Computed values

| Formula | Symmetry | System | Method | Remark | Result |
|---|---|---|---|---|---|
| monoclinic Hg2Te2SeS3 | No. 8 | - | HLE16 | doubtful | mean electronic relative permittivity 10.35; long-wavelength refractive index (mean over directions) 3.217 |
| trigonal SrLaAg2Ga2 | No. 164 | +2.4% [11-20] uniaxial strain | HSE06 | doubtful | energy relative to the unstrained cell 3.169 meV/atom |
| tetragonal Ag2ZnTiTe4 | No. 82 | - | r²SCAN | - | volume 30.8 Å³ per atom |
| hexagonal LiNbTe2 | No. 194 | - | GGA-PBEsol | - | elastic constant C13 34.93 GPa; elastic constant C33 76.33 GPa; elastic constant C44 36.63 GPa; Poisson's ratio (Hill average) 0.232; longitudinal speed of sound in a polycrystal 3.937 km/s; transverse speed of sound in a polycrystal 2.325 km/s |